Task: estimate the HSE06 ΔSCF on r2SCAN+rVV10 geometries result for an S atom (bonded to O of the surface) of adsorbed atomic S on amorphous HfO2 with 6.7 OH per nm² (coverage 0.84 per nm²) (remark: its lab check passed, but had no case like this; one small patch, and a learned potential made the glass; a bond of the surface opens).
Answer: S 2p3/2 binding energy (referenced to the vacuum level of the adsorbate-free surface, calibrated to one measured line) 167.33 eV

Q: What does ωB97M-V//ωB97X-D3(BJ) give for the gas-phase dissociative electron attachment e⁻ + PH(NEt2)2 → P(NEt2)2⁻ + H (remark: not checked against measurements)?
A: The E_th (thermochemical, 0 K) is 2.61 eV.

Task: estimate the ωB97X-D3(BJ) result for the gas-phase proton-transfer reaction Ta(CH3)Cl2F2 + HF → TaCl2F3 + CH4.
Answer: Δ_rS(298 K, 1 bar) -18.6 J/(mol K) and ΔZPE_rxn 6.5 kJ/mol

Q: What does r2SCAN + one-dimensional multiphonon theory with HSE06 coupling give for an Al vacancy (V_Al) in rhombohedral lanthanum aluminate (net spin 3 μB at charge +2 and 2 μB at charge +1) (remark: the same atoms are lower as another defect; the spin is unsure; from an extrapolated curve; such values missed their lab check badly, and real capture can be far faster)?
A: The σ_p (direct multiphonon, 300 K, q = +1) is 7.4e-19 cm².

Q: What does HSE06 hybrid DFT give for Sn on Si's site next to interstitial Cr in diamond cubic Si in Fd-3m (charge +1, spin 5/2, about C2v symmetry, nucleus: Si with 4 Si at 2.32 to 2.36 Å, 4.83 Å from the atom with the most spin, mean of 2 alike) (remark: the isotropic part lacks core polarization)?
A: The eigenvalue of A(²⁹Si) closest to zero is -3.53 MHz, the ²⁹Si principal hyperfine coupling constant (intermediate in magnitude) is -3.55 MHz and the silicon-29 hyperfine interaction along the principal axis of strongest coupling is -4.31 MHz.

Task: estimate the r2SCAN on HSE06 geometries result for the Ge-Hf pair (Ge_Si–Hf_Si) in alpha-quartz silica in P3221 (charge -1, spin 1/2, about C1 symmetry) (remark: a lower, rearranged state exists).
Answer: total spin population on the Ge atoms 0.53 electrons, total spin population on the Hf atoms 0.00 electrons, total spin population on the O atoms 0.45 electrons and total spin population on the Si atoms 0.02 electrons

Q: What does DD-PBE0 on HSE06 geometries give for Hg at the Ge position (Hg_Ge) in argutite (germanium dioxide) (charge 0, spin 1, about D2h symmetry, nucleus: O with 3 Ge at 1.87 to 1.89 Å, 4.37 Å from the atom with the most spin, mean of 2 alike)?
A: The Fermi contact hyperfine coupling a_iso of ¹⁷O is -6.29 MHz, the anisotropic part b of the ¹⁷O hyperfine interaction (A∥ = a_iso + 2b) is -2.54 MHz, the ¹⁷O quadrupole coupling constant is 7.98 MHz and the Voronoi spin population of the atom is 0.027 electrons.

Q: What does r2SCAN on r2SCAN+rVV10 geometries give for the reaction Si-H + HBr → Si-Br + H2 of one molecule with one Si-H bond in a-SiC:H with 42 at.% H (modeled as Si40C44H60) (at one 1.5 Å bond picked for a low transition state, with the attacked Si bonded to 1 H and 3 C, and the leaving H to 1 Si) (remark: the same calculation in r2SCAN+rVV10 missed its lab check on reaction energies; the glass is a bond-switching model)?
A: The ΔE_r (free gas + empty glass → reacted glass + free gaseous byproduct, < 0 if favorable) is -0.38 eV.

Q: What does r2SCAN molecular dynamics give for the recoil ejection of AlF from the surface of rearranged form of amorphous Al2O3 with F, then modified (O replaced by 2 F: 1.8 per nm²) (kick along the outward normal to the group AlF as a whole, which has 1 Al-O and 3 Al-F bonds to the surface and whose Al lies 1.46 Å below the highest atom, 1.11 nm² cell at 0 K, one trajectory after a recoil of 13.15 eV, the departing fragment being the kicked atoms with any ligands that hung on them, less any that have broken away) (remark: a learned potential made the glass)?
A: The magnetic moment within the departing fragment's atomic spheres at 100.76 fs is 0.18 Bohr magnetons and the magnetic moment within the departing fragment's atomic spheres at 121.87 fs is 0.27 Bohr magnetons.

Task: estimate the ωB97M-V//ωB97X-D3(BJ) result for the gas-phase ligand exchange MoBr4 + SiH(CH3)3 → MoHBr3 + SiBr(CH3)3.
Answer: Eckart tunneling correction factor for the highest transition state at 100 °C 1, Eckart tunneling correction factor for the highest transition state at 200 °C 1, Eckart tunneling correction factor for the highest transition state at 300 °C 1 and Eckart tunneling correction factor for the highest transition state at 400 °C 1

Q: What does PBEsol ΔSCF on HSE06 geometries give for an O atom (bonded to 3 Si at 1.75 to 1.92 Å; 4.7 Å from the defect's centre; 0.7 Å into the amorphous Si4O5N2 from the interface) at an N vacancy (charge +1; 1.6 Å into the amorphous Si4O5N2 from the interface) in a stack of (001)Si/Si4O5N2 structure (remark: atoms' shifts narrowly missed their lab check; one small model of the interface)?
A: The O 1s core-level shift with respect to the mean binding energy in the interior of a-Si4O5N2 without the defect is 0.96 eV, the initial-state (IS) core-level shift ΔE_IS of O 1s, with the mean binding energy inside the defect-free amorphous Si4O5N2 taken as zero is 2.28 eV and the core-hole screening part of the oxygen 1s XPS peak shift from the mean position inside the defect-free amorphous Si4O5N2 layer is -1.32 eV.

Q: What does r2SCAN+rVV10 give for the band of the rock of CH3 bonded to O (2 modes per cell) at the reacting site before the step OMe* + H* → MeOH (earlier: MeOH dissociates at a bond to H) on adsorbate-free Rh(111) (1.0 nm² cell) (remark: such values missed their lab check in r2SCAN+rVV10)?
A: The intensity-weighted centroid of the harmonic frequencies is 1154 cm^-1 and the harmonic freq. (deuterated, H → D) is 899 cm^-1.

Task: estimate the r2SCAN on r2SCAN+rVV10 geometries result for a C atom (bonded to 3 H and C; one of 3 alike) of intact adsorbed tBuOH on bare CoSi2(111), ending in a Si-Co-Si trilayer (coverage 0.91 per nm²).
Answer: ground-state Bader charge of C 0.01 e and spread of the C 1s initial-state shifts across like atoms (highest minus lowest) 0.30 eV

Task: estimate the r2SCAN meta-GGA result for zirconium nitride in Fm-3m (under a constant hydrostatic pressure of 4 GPa, in tension along [100], other stresses relaxed, stress and strain counted from the hydrostatic state) (remark: past the first instability in r2SCAN).
Answer: lateral strain ε_lat parallel to [010] at 10% axial extension -1.4 %, lateral strain ε_lat parallel to [010] at 12.5% axial extension -1.7 %, lateral strain ε_lat parallel to [010] at 15% axial extension -2.1 % and lateral strain ε_lat parallel to [010] at 17.5% axial extension -2.4 %

Task: estimate the rev-vdW-DF2 result for SiH3CH3 adsorbed on Si-terminated MnP-type RhSi(011) (axes b < a < c) precovered with 4.4 PF3 per nm² (1.58 nm² cell) (remark: this method missed its lab check on clean surfaces; it binds differently on the clean surface).
Answer: adsorption energy difference from the bare surface (positive if weaker) 0.20 eV

Task: estimate the r2SCAN meta-GGA result for an O atom (neighbours Ga at 1.82 Å (which has 4 O), Ga at 1.96 Å (3 O), In at 2.10 Å (5 O); 2.35 Å from the defect) at an O vacancy (charge 0; the missing O was bonded to 1 In and 2 Ga; nearest metals Ga at 1.5 Å, In at 1.9 Å, Ga at 2.4 Å, In at 3.2 Å and Ga at 3.6 Å) in indium gallium oxide (amorphous, 1 In per 2 Ga) (remark: such values missed their lab check; a learned potential made the glass).
Answer: nuclear quadrupole coupling constant C_Q of ¹⁷O 4.80 MHz and EFG asymmetry parameter η 0.28